First-principles data

Formula & Space group & Case & Functional & Result \\
\hline
Ca$_2$Ni$_3$IrSi$_4$ & P$\bar{4}$m2 & 193Ir Mössbauer parameters & r2SCAN & Mössbauer quadrupole splitting of iridium 0.03 mm/s \\
Y$_3$Mg$_3$Pd$_2$Au & P$\bar{6}$2m & 197Au Mössbauer parameters & r2SCAN & Mössbauer quadrupole splitting of gold 0.72 mm/s; V$_{zz}$(Au) 6.81 ×10²¹ V/m²; electric field gradient asymmetry η at the gold nucleus 0.00 \\